{"compound": "Mg2Sc3Ni2 (1 1 0)", "space_group": "Cmmm", "system": "7.2 Å film", "method": "r2SCAN meta-GGA", "work function [eV]": 3.61}